Simulation summary

Crystal & Symmetry & Theory & Density of states within about 0.4 eV of the Fermi level [states/eV per atom] \\
\hline
Ta₅Mo₃ & Pmm2, orthorhombic & HSE & 0.753 \\